First-principles data

Ag3PO4(0 0 1) in C2/c, a half-occupied layer of Ag termination above Ag and O, from the bulk band edges; DFT-r2SCAN; IP 5.39 eV
6H-ZnS(21-30) in P63mc, a half-occupied layer of ZnS termination above ZnS, from the bulk band edges; DFT-r2SCAN; IP 6.35 eV [expt.: ZnS (phase not stated): ionisation energy = 7.5 eV (photothreshold)]
NiPtO3 in R-3, (0001) surface, ending in Ni over 3 O, from the bulk band edges; r2SCAN+U; IP 5.56 eV
In2MoO6(1 0 1) in P42/mnm, InO termination above O, from the bulk band edges; DFT-HSE06; IP 8.23 eV